Calculated properties

TlLaSe2 (space group No. 194) by r2SCAN+rVV10 -> average Bader charge of Tl 0.56 e, average Bader charge of La 1.83 e, average Bader charge of Se -1.20 e
Sr3Ni2Rh7 (space group R-3m) by DFT (r2SCAN) -> shear modulus G 48.5 GPa, elastic modulus 129 GPa, Poisson coefficient 0.33, density 8.65 g/cc, bulk modulus −V(∂P/∂V) 127 GPa, universal anisotropy 0.20
Mg7Bi (space group No. 225) by DFT (r2SCAN) -> Bi 6s PDOS at E_F (states/eV/Bi atom) 0.010, Bi 6p PDOS at E_F (states/eV/Bi atom) 0.46
Au7Sb3 (space group No. 71) by DFT (r2SCAN) -> reflectivity (450 nm) 76 %, reflectivity (550 nm) 79 %, reflectivity (633 nm) 80 %, reflectivity (650 nm) 80 %
ScCrC2 (space group No. 194) by DFT (r2SCAN) -> bulk modulus B 190 GPa
LaBiZnFeO6 (space group No. 7) by r2SCAN+U -> 6p orbital population per Bi atom (occupied states) 1.2, DOS-weighted average of E − E_VBM over occupied Bi 6p states -4.58 eV, 3d orbital population per Zn atom (occupied states) 9.9, DOS-weighted average of E − E_VBM over occupied Zn 3d states -5.55 eV, 3d orbital population per Fe atom (occupied states) 5.7, DOS-weighted average of E − E_VBM over occupied Fe 3d states -6.00 eV
Ba3Ce2UP6 (space group No. 12) by r2SCAN+rVV10 -> density of states at the Fermi level with spin-orbit coupling 0.90 per eV per atom
Pd2Pt8Cu (space group No. 12) by DFT (r2SCAN) -> imaginary part of the interband dielectric function at 0.5 eV 203, imaginary part of the interband dielectric function at 0.75 eV 102, imaginary part of the interband dielectric function at 1 eV 62, imaginary part of the interband dielectric function at 1.25 eV 43, imaginary part of the interband dielectric function at 1.5 eV 32, imaginary part of the interband dielectric function at 2 eV 21
AlBr3 (space group No. 14) by r2SCAN+rVV10 -> electron effective mass 0.42 m₀
Y4Ir2Cu (space group No. 166) by DFT (r2SCAN) -> average Bader charge of Y 1.56 e, average Bader charge of Ir -2.64 e, average Bader charge of Cu -0.96 e
Ho2Al (space group No. 62) by DFT (r2SCAN) -> elastic tensor component C11 98.4 GPa, elastic tensor component C12 31.2 GPa, elastic tensor component C13 31.5 GPa, elastic tensor component C22 108 GPa, elastic tensor component C23 55.3 GPa, elastic tensor component C33 92.7 GPa
C12H18FeO6Sn (space group P-1) by r2SCAN+rVV10 -> 1s orbital population per H atom (occupied states) 0.6, DOS-weighted average of E − E_VBM over occupied H 1s states -4.49 eV, 2p orbital population per C atom (occupied states) 2.7, DOS-weighted average of E − E_VBM over occupied C 2p states -4.89 eV, 2p orbital population per O atom (occupied states) 4.5, DOS-weighted average of E − E_VBM over occupied O 2p states -5.29 eV
La2CuGe2 (space group No. 12) by DFT (r2SCAN) -> E_form -0.79 eV per atom
TaIrGa (space group No. 187) by DFT (r2SCAN) -> Ga quadrupolar coupling constant C_Q (absolute value) 55.6 MHz, maximum gallium nuclear quadrupole resonance (NQR) frequency 27.8 MHz
Pd5Ag (space group Cmmm) by DFT (r2SCAN) -> atomic volume 15.3 A^3/atom
Rh(SO4)F (space group No. 2) by DFT (r2SCAN) -> m* of holes at 35° from the c-axis 3.0 m₀, hole effective mass at 29° from the normal to the ac plane 4.9 m₀, hole band mass in a direction inclined at 2° to [100] 5.9 m₀